Computed values

compound  space group  system  method  remark  result
clean (110)-oriented RuAl surface  -  surface Al atom (bonded to 6 Ru and 3 Al, and to 2 C and Co of the adsorbate; 0.2 Å below the adsorbate-free surface's top heavy atom) beside intact adsorbed dicobalt hexacarbonyl tert-butylacetylene, adsorbed at an areal density of 1.00/nm²  PBEsol ΔSCF on r²SCAN+rVV10 geometries  its lab check passed, but had no case like this; its calibration, in a metal, may not carry over; at best metastable, as a reacted form is lower  core-level Al 2p3/2 binding energy (from the Fermi level, calibrated to one measured line) 72.33 eV
breaking of the Si-O bond in a cluster model of SiO2, Si(OH)3-OSiH3, on reaction with OH⁻ in the aqueous phase  -  associative pathway, 2 additional explicit waters, etchant concentration 1 mol/L  ωB97M-V/SMD//B3LYP-D4  this method missed its lab check  electronic energy of the reactant complex relative to the separated reactants -89.6 kJ/mol; electronic energy of the first transition state relative to the separated reactants (Si-O forms) -42.8 kJ/mol; electronic energy of the intermediate relative to the separated reactants (adduct) -84.5 kJ/mol; electronic energy of the second transition state relative to the separated reactants (Si-O breaks) -58.9 kJ/mol; electronic energy of the product complex relative to the separated reactants -95.4 kJ/mol
a-SiO2 with 4.1 OH/nm²  -  etch step (*O)3Si(OH) + HF(g) → (*O)3SiF + H2O(g) (HF replacing OH), 1.45 nm² cell, Si site starting with 1.59, 1.61, 1.64 and 1.65 Å bonds to O  r²SCAN+rVV10  one patch of a glass that a learned potential made; one site of one small amorphous model; the surface is metastable, as it has a lower form  Bader charge of the reacting Si atom at the transition state 3.35 e; Bader charge of the reacting O atom at the transition state -1.41 e; Bader charge of the reacting F atom at the transition state -0.80 e; Bader charge of the reacting H atom at the transition state 0.67 e
clean Si-Co-Si trilayer-terminated CoSi2(111)  -  surface Co atom (bonded to 7 Si, and to S of the adsorbate; 0.3 Å below the adsorbate-free surface's top heavy atom) beside intact adsorbed MeSH, adsorbed at an areal density of 0.91/nm²  r²SCAN ΔSCF on r²SCAN+rVV10 geometries  its lab check passed, but had no case like this  core-level Co 2p3/2 binding-energy shift (relative to the substrate's own line) -0.14 eV; initial-state part of the Co 2p3/2 shift (relative to the substrate's own line) 0.06 eV; final-state (screening) part of the Co 2p3/2 shift (relative to the substrate's own line) -0.20 eV
reaction Ti(N(CH3)2)2(CH3)Cl* + H* → Ti(N(CH3)2)2Cl* + CH4* on Al-terminated γ-TiAl(110)  -  -  r²SCAN+rVV10//rev-vdW-DF2  this method puts whole depositions too far uphill; the slab's lower magnetic state isn't used  reaction energy (each species adsorbed separately) -0.04 eV
Al2O3 (amorphous, 7.2 surface F per nm²)  -  N atom (bonded to N) of intact adsorbed N2O, adsorbed at an areal density of 0.90/nm²  r²SCAN ΔSCF on r²SCAN+rVV10 geometries  not checked against measurements; one small patch, and a learned potential made the glass; the surface is metastable, as it has a lower form; less sure, as electrons probably drifted into a level that the hole pulls down  core-level N 1s binding-energy shift (relative to N bonded to N in gaseous N2O) 0.89 eV; final-state (screening) part of the N 1s shift (relative to N bonded to N in gaseous N2O) -1.31 eV
MnP-type ZrTe  No. 62  r2SCAN-relaxed structure, b < c < a  DFT (PBEsol)  -  ballistic conductance per area (across the (001) plane) 0.181 ×10¹⁵ S/m²; ballistic conductance per area (across the (100) plane) 0.189 ×10¹⁵ S/m²; ballistic conductance per area (across the (010) plane) 0.229 ×10¹⁵ S/m²; ballistic conductance per area (across the (110) plane) 0.229 ×10¹⁵ S/m²; ballistic conductance per area (across the (101) plane) 0.185 ×10¹⁵ S/m²; ballistic conductance per area (across the (011) plane) 0.222 ×10¹⁵ S/m²
a-SiCN:H (39 at.% H, Si36N22C28H54)  -  reaction Si-N + NH3 → Si-NH2 + H-N of one molecule with one Si-N bond, at one 1.79 Å bond picked for a low product, with the attacked Si bonded to 4 N, and the leaving N to 3 Si at angles of 112° and 127° to the bond, before the molecule comes  r²SCAN+rVV10  the glass is a bond-switching model  Bader charge of the attacked Si 3.08 e; Bader charge of the leaving N -2.32 e
gaseous WCl2  -  -  r²SCAN-D4//PBE0-D3(BJ)  a ground state's spin is unsure  energy of the triplet relative to the quintet 54.6 kJ/mol; energy of the broken-symmetry singlet relative to the quintet 48.7 kJ/mol
one S atom filling a monovacancy 4.4 Å beneath the Ir(111) surface  -  -  rev-vdW-DF2  this method missed its lab check on pure metals  substitution energy (S taken from gaseous H2S minus H2, Ir returned to solid Ir) 2.31 eV
Σ35 (513)[11-2] symmetric tilt grain boundary in CsCl-type NiAl  -  -  DFT (PBEsol)  not checked against measurements; the cut leaves faces that lie above the crystal's plain ones  work of separation 3.36 J/m²
electron-attachment-induced fragmentation of vapor-phase SnClBr3 into SnBr3⁻ and neutral Cl  -  -  B2GP-PLYP-D3(BJ)//ωB97X-D3(BJ)  not checked against measurements  thermochemical threshold energy at 0 K -0.63 eV
XeF2 on the fully Si–H terminated Si(110) surface  -  coverage 0.80 per nm², reacted: split into Xe (unbound) and 2 × F (on Si), 2 Xe-F bonds opened  HSE06-D3//r²SCAN+rVV10  not checked against measurements; other products may be lower  reactive adsorption energy from the gas (negative if exothermic) -6.37 eV
amorphous In-Ga-Zn oxide (In:Ga:Zn = 2:3:1)  -  Zn atom (bonded to 4 O; 2.03 Å from the defect) at an O vacancy (charge 0; the missing O was bonded to 1 In, 1 Ga and 1 Zn; nearest metals Ga at 1.4 Å, Zn at 2.0 Å, In at 2.0 Å, In at 3.3 Å and Zn at 3.4 Å)  LAK on r²SCAN geometries  such values missed their lab check; a learned potential made the glass; the sign means little, as η is near 1  quadrupole coupling C_Q of ⁶⁷Zn -18.0 MHz
SnF4(001) facet  -  reaction Sn* + F* + SiI4(g) → SnI* + SiFI3(g) at a top Sn atom (originally bonded to 6 F), A = 1.65 nm² per surface cell  HSE06-D3(BJ)//r²SCAN+rVV10  not checked against measurements  reaction energy of the ligand's uptake -1.22 eV
amorphous HfO2 film surface carrying 6.7 fluorine atoms per nm²  -  ligand transfer F* + Ga(NMe2)3 → NMe2* + GaF(NMe2)2, which hands NMe2 to a top Hf atom (originally bonded to 5 F and 1 O), A = 1.19 nm² per surface cell  HSE06-D3(BJ)//r²SCAN+rVV10  not checked against measurements; one patch of a glass that a learned potential made; the product has a lower form; the surface is metastable, as it has a lower form  reaction energy (from the separated reactants to the separated products) 0.31 eV; desorption energy of the gaseous product 1.40 eV
layer of SiO2 on top of Si3N4  -  N vacancy (charge 0; spin moment 1 μB; 5.8 Å into the amorphous Si3N4 from the interface; nearest its centre are Si at 1.7 Å, Si at 1.8 Å and N at 2.5 Å) in a stack  PBEsol on HSE06 geometries  atoms' shifts narrowly missed their lab check; one small model of the interface; atoms move off their sites  initial-state N 1s binding-energy shift caused by the defect (one atom 3.3 Å from the defect's centre, the higher in value of 2 sorts there) -0.02 eV; initial-state Si 2p binding-energy shift caused by the defect (one atom 3.4 Å from the defect's centre, the lower in value of 2 sorts there) -0.87 eV; initial-state Si 2p binding-energy shift caused by the defect (one atom 3.4 Å from the defect's centre, the higher in value of 2 sorts there) 0.01 eV; initial-state N 1s binding-energy shift caused by the defect (one atom 3.5 Å from the defect's centre) -0.22 eV
amorphous InGaZnO4 of low density (4.75 g/cm³)  -  O atom (bonded to 2 In, 1 Ga and 1 Zn; 3.28 Å from the defect) at an O vacancy (charge +2; the missing O was bonded to 2 In and 1 Ga; nearest metals In at 1.9 Å, In at 2.5 Å, Ga at 2.7 Å, Ga at 3.4 Å and In at 3.8 Å)  LAK on r²SCAN geometries  such values missed their lab check; a learned potential made the glass  quadrupole coupling C_Q of ¹⁷O 1.53 MHz
a regular In-O bond near the interface of amorphous Al2O3 on amorphous InGaZn4O7  -  2.0 Å into the amorphous InGaZn4O7 from interface 2, total charge 0, reaction: In-O + H2O → In-OH + H-O  HISS + transition-state theory with a kT/h prefactor  one path at one site in one model; more than one step, with one saddle converged; not checked against measurements  log10 of the zero-point-corrected forward rate per second (at 125 °C) 6.5; log10 of the zero-point-corrected forward rate per second (at 400 °C) 9.3; log10 of the zero-point-corrected reverse rate per second (at 125 °C) 4.7; log10 of the zero-point-corrected reverse rate per second (at 400 °C) 8.3
O vacancy near the amorphous HfO2/amorphous InGaZnO4 interface  -  2.4 Å into the amorphous InGaZnO4 from interface 1, total charge +1, reaction: H in the O vacancy → the vacancy + H on a nearby anion  r²SCAN + transition-state theory with a kT/h prefactor  one path at one site in one model; the products have a lower arrangement; not checked against measurements  log10 of the zero-point-corrected reverse rate per second (at 125 °C) 9.9; log10 of the zero-point-corrected reverse rate per second (at 400 °C) 11.4
gas-phase reaction ZnEt → Zn + Et  -  -  ωB97M(2)//PBE0-D3(BJ)  -  bond dissociation enthalpy at 298 K 50.6 kJ/mol
h-BN  -  point defect Fe_{B}  HSE06 hybrid DFT  less sure for a partly filled d or f shell; a charge may not be stable; the host's gap may be too narrow; this method missed its lab check  transition level above valence band (-1/-2) 5.24 eV; transition level below conduction band (-1/-2) 0.27 eV
(0001) surface of β-Si3N4 covered by 6.0 NH2 and 6.0 NH per nm²  -  reaction N-H* + Si2Cl6 → N-Si(SiCl3)Cl2* + HCl (first ligand exchange; SiCl3 = trichlorosilyl), lateral cell area of 1.50 nm²  rev-vdW-DF2//r²SCAN+rVV10  not checked against measurements; other bonds change too  reaction energy (from the separated reactants to the separated products) -0.28 eV; reaction energy (from the separated reactants to the adsorbed products, before desorption) -1.13 eV; desorption energy of the gaseous product 0.85 eV
reaction Ru(Me-amd)2* + O* → Ru(Me-amd)* + CH3NC(CH3)(O)NCH3* on Ru(0001)  -  Me-amd: N,N'-dimethylacetamidinate  optB88-vdW//rev-vdW-DF2  the same calculation in rev-vdW-DF2 missed its lab check; the saddle is only one stage's, and another may be higher; the barrier may be too low, as DFT didn't follow the whole path; DFT didn't follow the whole path  activation barrier from the separately adsorbed reactants 2.24 eV